DFT results

Ti diffusion along the Σ13 (431)[-111] symmetric tilt grain boundary in bcc Mo; DFT-r2SCAN (remark: this method missed its lab check); energy of substitutional Ti above the most favourable Ti configuration there 0.00 eV; relative energy of the substitutional Ti–vacancy pair on Mo sites, referenced to the most stable Ti state there 1.67 eV; energy of interstitial or interstitialcy Ti above the most favourable Ti configuration there 2.26 eV